Simulation summary

| formula | symmetry | method | remark | result |
|---|---|---|---|---|
| BaCaGe4O10 | P1 | DFT-PBEsol | doubtful | hole mass (harmonic mean over directions) 3.086 m_e |
| TlAlCl2F4 | C2/m, No. 12 | TASK | doubtful | hole mass (harmonic mean over directions) 1.248 m_e |
| Al3PAs2 | P3m1 | LAK | - | hole mass (harmonic mean over directions) 0.390 m_e |
| Li2BaSrAs2 | P-3m1 | DFT-PBEsol | - | hole mass (harmonic mean over directions) 0.187 m_e; shear modulus (Hill average) 31.59 GPa; Young's modulus (Hill average) 75.34 GPa; elastic constant C11 90.48 GPa; elastic constant C12 17.02 GPa |
| Rb2Mg2PAs | P4mm, No. 99 | mBEEF | doubtful | hole mass (harmonic mean over directions) 0.764 m_e |
| TiSiC2 | R3m, No. 160 | WC | - | hole mass (harmonic mean over directions) 1.375 m_e |
| In2HfBr2I4 | C2/m, No. 12 | AM05 | doubtful | hole mass (harmonic mean over directions) 0.857 m_e |
| CdZn3Sn2O8 | R-3m, No. 166 | DFT-r2SCAN | doubtful | hole mass (harmonic mean over directions) 1.627 m_e |
| Na4InI5 | Immm, No. 71 | DFT-r2SCAN | - | hole mass (harmonic mean over directions) 0.517 m_e |
| Sr2LaRuO6 | R-3, No. 148 | DFT-r2SCAN | not the ground state | hole mass (harmonic mean over directions) 3.737 m_e; highest zone-centre vibration of the computed cell 725.3 cm⁻¹; largest spin moment on one atom 1.835 μB |
| AlRhF6 | R-3, No. 148 | WC | doubtful | hole mass (harmonic mean over directions) 6.508 m_e |
| Ag2InBS4 | I-4 | vdW-DF-cx | - | hole mass (harmonic mean over directions) 0.755 m_e |
| Na2SbO3F | I4mm, No. 107 | DFT-r2SCAN | - | hole mass (harmonic mean over directions) 1.336 m_e |
| Rb2YSbTe4 | P2/m, No. 10 | HLE17 | doubtful | hole mass (harmonic mean over directions) 0.533 m_e |
| Cs2Rb3AgO2Te | Pmm2, No. 25 | DFT-r2SCAN | doubtful | hole mass (harmonic mean over directions) 1.929 m_e |
| HgZn2Se3 | Imm2 | DFT-PBEsol | - | hole mass (harmonic mean over directions) 0.090 m_e; shear modulus (Hill average) 23.04 GPa; Young's modulus (Hill average) 61.27 GPa; Poisson's ratio (Hill average) 0.330; longitudinal speed of sound in a polycrystal 3.742 km/s |
| CsLi2TeI | I4mm, No. 107 | DFT-r2SCAN | - | hole mass (harmonic mean over directions) 1.278 m_e |
| MgCd2ZnSO3 | Pm, No. 6 | DFT-r2SCAN | - | hole mass (harmonic mean over directions) 0.523 m_e; highest zone-centre vibration of the computed cell 534.2 cm⁻¹; energy of mixing from MgCd2ZnO4 and MgCd2ZnS4 in the Pm structure -0.233 meV/atom |
| WSnS2Te2 | C2, No. 5 | DFT-PBEsol | - | hole mass (harmonic mean over directions) 0.310 m_e |
| Sr2CdBiSb | Cmc21, No. 36 | TASK | - | hole mass (harmonic mean over directions) 0.268 m_e |
| Al2In2P3Sb | Pmm2, No. 25 | MGGAC | doubtful | hole mass (harmonic mean over directions) 0.404 m_e |
| Rb2NaInI2Cl2 | P2/m, No. 10 | DFT (LDA) | - | hole mass (harmonic mean over directions) 1.165 m_e |
| ZnSiSe3 | R-3, No. 148 | SCAN+rVV10 | - | hole mass (harmonic mean over directions) 0.360 m_e |
| SrMnF6 | R-3m | N12 | - | hole mass (harmonic mean over directions) 5.205 m_e; largest spin moment on one atom 2.623 μB |